Computed values

1. Ag5 F2 S1 (No. 8): r2SCAN volume 16.4 Å³ per atom
2. Cr1 Rb2 Se2 (No. 72): r²SCAN+rVV10 volume 32.1 Å³ per atom
3. RbBeTiSe3 (P21/m): r²SCAN+rVV10 volume 24.3 Å³ per atom
4. Al1 Br1 Cl3 Cu1 (No. 1): r²SCAN+rVV10 volume 24.5 Å³ per atom
5. MnSbPoO6 (Cc): r²SCAN+U volume 12.6 Å³ per atom
6. PbIn4S7 (Pmn21): r²SCAN+rVV10 volume 27.1 Å³ per atom
7. LaFeCN (P4/nmm): r2SCAN volume 12.7 Å³ per atom
8. B2 Ba1 O6 Sr2 (No. 12): r2SCAN volume 14.5 Å³ per atom